Simulation summary

We ran rev-vdW-DF2 on the band of the symmetric C-H stretch of CH2 bonded to C and N (one mode per cell) at the reacting site after the step O-H* + O-Hf(NEtMe)3* → (O)2Hf(NEtMe)2* + HNEtMe (earlier: Hf(NEtMe)4 binds at O-H and loses NEtMe as HNEtMe) on amorphous SiO2 with 4.1 OH/nm² (cell covering 1.5 square nanometres) (remark: one small patch, and a learned potential made the glass; the product may have lower forms) and found that its mean bond distance of the stretching bonds is 1.109 angstrom.

We ran r2SCAN+rVV10 on the band of the antisymmetric C-H stretch of CH3 bonded to Si (2 modes per cell) at the reacting site after the step SiH3CH3(g) → SiH2CH3* + H* (at the two atoms of one dimer (bare Si and bare Si)) on clean (2 × 1) Si(001) surface (cell covering 2.4 square nanometres) (remark: the product may have lower forms) and found that its mean bond distance of the stretching bonds is 1.093 angstrom and its longitudinal Cartesian force constant between the bonded atoms is 30.4 eV/Å².